Task: estimate the DFT (r2SCAN) result for interstitial Fe in Ta3N5 (Cmcm) (remark: a lower state may be missing).
Answer: no. of unpaired e⁻ (charge +4) 4, no. of unpaired e⁻ (charge +3) 5, no. of unpaired e⁻ (charge +2) 4, no. of unpaired e⁻ (charge +1) 3, no. of unpaired e⁻ (charge 0) 2 and Fe site-projected magnetic moment inside the PAW augmentation sphere, defect charge +4 3.05 μB

Task: estimate the r2SCAN+rVV10 result for a shorted capacitor of wurtzite Al0.67Sc0.33N (0001) between Mo(110) electrodes (8 cation planes thick, ordered alloy with zigzag chains of the rarer cation, bcc Mo strained to fit the film, abrupt single-domain model, with Ru in place of the metal of the electrode's first plane at its top interface, polarized away from the top interface) (remark: not checked against measurements; an electrode reconstructed).
Answer: normal component of the zero-field polarization for the geometry of the film's central layers, measured from the centrosymmetric layered hexagonal structure 105.2 μC cm⁻², electric displacement field at the center of the film 104.6 μC cm⁻² and εzz at the film center (relative to bulk at the same in-plane lattice) 0.0 %

Q: What does HSE06 ΔSCF on r2SCAN+rVV10 geometries give for a surface N atom (bonded to H and Al, and to Si of the adsorbate; accepting 2 H bonds from N, donating an H bond to N; level with the adsorbate-free surface's top heavy atom) beside the adsorbed product of the step N-H* + SiH(NMe2)3 → N-SiH(NMe2)2* + HNMe2 on AlN(10-10) fully covered with Al-NH2 and N-H groups (one NH2 per top Al, one H per top N) (1.08 nm⁻² coverage) (remark: its lab check passed, but had no case like this; the product may have lower forms)?
A: The N 1s core-level binding energy (CLBE, from the surface's pre-adsorption vacuum level, aligned to one measured peak) is 401.21 eV and the N 1s binding energy shift relative to the substrate peak is 0.27 eV.

Task: estimate the DFT (PBEsol) result for rutile TiO2 with 1 Ti replaced by Zn and 2 interstitial hydrogen in a supercell of 16 formula units (most stable configuration found, fully relaxed cell, P1 symmetry) (remark: not checked against measurements; the rutile cell can't hold a distortion that may lower it).
Answer: lowest optical phonon frequency ω(Γ) for the 50-atom cell with no LO-TO correction 36 1/cm and maximum zone-center optical frequency ω_max for the 50-atom cell excluding LO-TO splitting 3234 1/cm

Q: What does DFT (r2SCAN) give for an In atom (neighbours O at 2.05, 2.07, 2.14, 2.16 and 2.20 Å; nearest metal Zn at 3.04 Å; 5.11 Å from the defect) at an O vacancy with one H 2.5 Å away (charge 0; as H on metal; the missing O was bonded to 1 Ga and 2 Zn; the metals nearest to the vacant site are Ga at 1.7 Å, Zn at 1.8 Å, Zn at 2.2 Å, Ga at 3.5 Å and Zn at 3.6 Å) in a-InGaZnO4 at a low density of 5.24 g/cm³ (remark: a learned potential made the glass; this form is never the stable one in HSE06)?
A: The s-like net spin within the atom's PAW radius is 0.002 electrons, the atomic p spin population (PAW sphere) is 0.002 electrons and the local d spin magnetization in the PAW sphere is 0.001 electrons.

Q: What does RPBE at r2SCAN's lattice give for an As-for-Si substitution next to an O-for-C substitution (As_{Si}–O_{C}) in 4H-SiC (P63mc, hexagonal) (4H polytype, charge +1, Cs symmetry, atom: the defect's O, with 3 Si as neighbours)?
A: The Einstein frequency along the stiffest axis (all other atoms fixed) is 534 1/cm.

Task: estimate the r2SCAN on HSE06 geometries result for Ti on Hf's site next to Zr on Hf's site in HfO2 (Pca21) (charge +1, spin 1/2, about C1 symmetry, nucleus: Hf with 7 O at 2.02 to 2.22 Å, 3.16 Å from the atom with the most spin) (remark: hardly checked against measurements for such a metal; a lower, rearranged state exists; the electron may be partly the host's own; the isotropic part lacks core polarization).
Answer: Hf-177 isotropic HFCC -4.49 MHz and ¹⁷⁷Hf dipolar HFC A_dip (A∥ = A_iso + 2A_dip) 0.21 MHz

Q: What does transition-state theory on r2SCAN+rVV10 with PBEsol's prefactor give for a single Zn adatom on Pd(100) (remark: this method missed its lab check on barriers; the slab's magnetism may be an artefact; the prefactor is assumed, and may be tenfold off)?
A: The Γex per path for adatom exchange with a surface atom at 25 °C is 0.0018 s⁻¹, the Γex per path for adatom exchange with a surface atom at 100 °C is 2.2 s⁻¹, the Γex per path for adatom exchange with a surface atom at 250 °C is 7500 s⁻¹ and the Γex per path for adatom exchange with a surface atom at 400 °C is 680000 s⁻¹.